## gaseous AlH2Br, name: bromodihydridoaluminium
binary-encounter-Bethe (BEB) theory on Hartree-Fock orbitals with an ωB97M-V threshold results
remark: this method missed its lab check
maximum total electron-impact ionization cross section: 7.92 Å²

## gaseous Ru(O2CH)3, name: tris(formato)ruthenium
binary-encounter-Bethe (BEB) theory on G0W0 levels//ωB97X-D3(BJ) results
remark: not checked against measurements
maximum total electron-impact ionization cross section: 20.8 Å²
position of the maximum in the electron ionisation cross-section: 92 eV

## gaseous NiCl2(PH3), name: dichloro(phosphine)nickel
binary-encounter-Bethe (BEB) theory on G0W0 levels//ωB97X-D3(BJ) results
remark: not checked against measurements
maximum total electron-impact ionization cross section: 14.3 Å²
position of the maximum in the electron ionisation cross-section: 78 eV

## gaseous GeCl3(dmp), name: trichloro(3-dimethylaminopropyl)germane
binary-encounter-Bethe (BEB) theory on Hartree-Fock orbitals with an ωB97M-V threshold results
remark: this method missed its lab check
maximum total electron-impact ionization cross section: 26.7 Å²

## gaseous AsF2, name: arsenic difluoride
binary-encounter-Bethe (BEB) theory on G0W0 levels//ωB97X-D3(BJ) results
remark: this method missed its lab check
maximum total electron-impact ionization cross section: 5.64 Å²

## gaseous VF3, name: vanadium trifluoride
binary-encounter-Bethe (BEB) theory on G0W0 levels//ωB97X-D3(BJ) results
remark: not checked against measurements
maximum total electron-impact ionization cross section: 7.00 Å²
position of the maximum in the electron ionisation cross-section: 115 eV

## gaseous Ga(OH)3, name: trihydroxogallium
binary-encounter-Bethe (BEB) theory on G0W0 levels//ωB97X-D3(BJ) results
remark: this method missed its lab check
maximum total electron-impact ionization cross section: 8.85 Å²

## gaseous Pt(PF3)4, name: tetrakis(trifluorophosphine)platinum
binary-encounter-Bethe (BEB) theory on G0W0 levels//ωB97X-D3(BJ) results
remark: not checked against measurements
maximum total electron-impact ionization cross section: 29.2 Å²
position of the maximum in the electron ionisation cross-section: 104 eV

## gaseous VMe2, name: dimethylvanadium
binary-encounter-Bethe (BEB) theory on G0W0 levels//ωB97X-D3(BJ) results
remark: not checked against measurements
maximum total electron-impact ionization cross section: 11.8 Å²
position of the maximum in the electron ionisation cross-section: 71 eV

## gaseous SnCl4(py), name: tetrachloro(pyridine)tin
binary-encounter-Bethe (BEB) theory on G0W0 levels//ωB97X-D3(BJ) results
remark: this method missed its lab check
maximum total electron-impact ionization cross section: 30.1 Å²

## gaseous Te(SiMe3)2, name: bis(trimethylsilyl)tellurium
binary-encounter-Bethe (BEB) theory on G0W0 levels//ωB97X-D3(BJ) results
remark: this method missed its lab check
maximum total electron-impact ionization cross section: 32.9 Å²

## gaseous TaMe5, name: pentamethyltantalum
binary-encounter-Bethe (BEB) theory on G0W0 levels//ωB97X-D3(BJ) results
remark: not checked against measurements
maximum total electron-impact ionization cross section: 23.0 Å²
position of the maximum in the electron ionisation cross-section: 68 eV